Simulation summary

When RbSmSe2 (space group R-3m) is calculated with HSE12, the calculated VBM–CBM gap is 0.00 eV.
When trigonal AgScTe2 (space group P-3m1, #164) is calculated with r2SCAN+D3(BJ)-ATM, the calculated VBM–CBM gap is 0.43 eV.
We ran vdW-DF3-opt2 on the (11-20) facet of hexagonal ZnCaGe (space group P-6m2, #187) (8.4 Å thick film) and found that its calculated VBM–CBM gap is 0.00 eV.
When the (001) facet of monoclinic VSi2O6 (space group C2/c, #15) (5.0 Å thick film) is calculated with HSE12s, the calculated VBM–CBM gap is 3.69 eV.
We ran DFT-r2SCAN on tetragonal PtCo2Fe (space group P4mm, #99) and found that its calculated VBM–CBM gap is 0.00 eV.
We ran HSE06+D3 on a two-dimensional structure of monoclinic Sb6S4Te5 (space group C2/m, #12) (layer number N = 1) and found that its calculated VBM–CBM gap is 1.05 eV.
When Fe2Co3PdPt (space group Cm) is calculated with PBEsol+DMFT, the calculated VBM–CBM gap is 0.00 eV.
We ran DFT-HSE06 on orthorhombic Al4InP4Sb (space group Imm2, #44) and found that its calculated VBM–CBM gap is 0.79 eV.
We ran HISS+SOC on the (11-20) facet of trigonal Mo2ZrSiC4 (space group P3m1, #156) (8.5 Å thick film) and found that its calculated VBM–CBM gap is 0.00 eV.
When the (110) facet of monoclinic AlZnMg3 (space group C2/m, #12) (8.4 Å thick film) is calculated with DFT-HSE06, the calculated VBM–CBM gap is 0.00 eV.
We ran HISS on monoclinic AlNaSe2 (space group C2/m, #12) and found that its calculated VBM–CBM gap is 4.04 eV.
We ran DFT-HSE06 on a (110) thin film of Cu2RhHf3 (~9 Å slab cut parallel to {110} of the cubic parent structure, with Ni occupying the outermost Cu sites) and found that its calculated VBM–CBM gap is 0.00 eV.
When the (100) facet of orthorhombic Ga2In3P5 (space group Imm2, #44) (8.0 Å thick film) is calculated with DFT-HSE06, the calculated VBM–CBM gap is 1.92 eV.
We ran DFT-r2SCAN on a two-dimensional structure of rhombohedral GaSF (space group R3m, #160) (3L) and found that its calculated VBM–CBM gap is 0.00 eV.
We ran DFT-HSE06 on La3PdGa3Ge2 (space group P-62m) and found that its calculated VBM–CBM gap is 0.00 eV.
When hexagonal AgSc6Te2 (space group P-62m, #189) is calculated with DFT-HSE06, the calculated VBM–CBM gap is 0.00 eV.